DFT results

tetragonal disilicon carbide (Si2C) (I-4m2) / WC / near-Fermi-level density of states (DOS, window half-width ≈ 0.2 eV): 0.171 states/eV per atom
UNiO4 (Imma), neutral Ni-on-U antisite, 24-atom cell / HSE06 / calculated occupied-unoccupied gap: 0.000 eV / net spin magnetisation per cell: 6 μB / largest local spin magnetic moment μ_spin: 1.434 μB
rhombohedral Hf2RhAl3 (R-3m), neutral Al vacancy defect (Vac_Al), supercell size: 24 atoms, reference: pure elements / r2SCAN / ΔEf: 2.88 eV
hexagonal UReB3 (P63/mmc), U-site La (La_U), 1/6 substitution / HSE06 (remark: doubtful: it includes the strain energy of another functional's geometry) / ΔE_sub: 1.75 eV
Sr2CaV2O8 (Cm) / r2SCAN / E_form: -3.13 eV atom⁻¹
trigonal MgZrPd (P31m), neutral antisite Mg on the Pd sublattice (Mg_Pd) (6-fold site), supercell size: 27 atoms, reference: pure elements / r2SCAN / ΔEf: 2.45 eV
stannite Cu2HgGeS4, Hg-site As (As_Hg), 1/4 substitution / r2SCAN / ΔE_sub: 1.86 eV
In2NAs (Pmc21), (110) surface, 13.5 Å film / HSE06 / ionisation energy: 5.35 eV
trigonal SrMg2P2(11-20) surface (P-3m1), slab thickness = 10.7 Å / PBEsol / electron affinity (EA): 2.97 eV
monoclinic Ge8S3SeTe4 (Cm), Ge-site Sb (Sb_Ge) (site 6 of 8), 6.25% Sb doping / HSE06 / calculated occupied-unoccupied gap: 0.000 eV
trigonal TiPtS3Se (P3m1), S-site Sb (Sb_S) (site 3 of 3), 1/12 substitution / r²SCAN+D3(BJ) / cell parameter a: 3.553 Å / unit-cell parameter c: 10.86 Å / mean dopant–neighbour distance over the 3 closest atoms: 2.824 Å / ΔV_atom/V_atom: -0.467 %
orthorhombic PuOsB4(010) surface (Cmmm), slab thickness = 9.4 Å / LDA (remark: not the ground state) / electron work function: 3.38 eV
tetragonal Y3Pt2Ni(110) surface (P4/mmm), slab thickness = 12.1 Å / r²SCAN+rVV10 / near-Fermi-level density of states (DOS, window half-width ≈ 0.2 eV): 0.617 states/eV per atom
cubic Pd3In (Pm-3m), In-site Cu (Cu_In), 12.5% Cu doping / BEEF-vdW / near-Fermi-level density of states (DOS, window half-width ≈ 0.4 eV): 0.848 states/eV per atom
CdAs2 (P41212), (100) surface, 8.4 Å film / mTASK / electron affinity (EA): 3.83 eV
orthorhombic BaAu(100) surface (Pnma), slab thickness = 16.5 Å / optB88-vdW / calculated energy gap: 0.00 eV
monoclinic ZrPtSe4 (C2/m), free-standing 2D crystal, 2-layer-thick film / HSEsol / calculated energy gap: 1.13 eV
IrNi (R-3m), Cu substituting for Ni, 1 in 16 / PBEsol / ΔE_sub: 0.22 eV
tetragonal Ca2SeTe (P4/mmm) / HSE06 / calculated largest gap near EF: 2.591 eV / calculated occupied-unoccupied gap: 2.591 eV
cubic Pt6CuSb (Fm-3m) / PBEsol / near-Fermi-level density of states (DOS, window half-width ≈ 0.4 eV): 0.747 states/eV per atom
monoclinic SnGe5 (Cm), Sn-site In (In_Sn), 1/6 substitution / r2SCAN (remark: doubtful) / ΔE_sub: 0.07 eV
rhombohedral Fe7Rh (R-3m), neutral Fe vacancy defect (Vac_Fe) (next to 11 Fe and 3 Rh), 32-atom supercell, Fe-rich conditions / PBEsol / ΔEf: 2.19 eV
monoclinic GeSi7 (C2/m) / r²SCAN-L / near-Fermi-level density of states (DOS, window half-width ≈ 0.4 eV): 0.461 states/eV per atom
MoBr4 (C2/m) / r²SCAN+SOC / magnetic moment: 0.20 μB per atom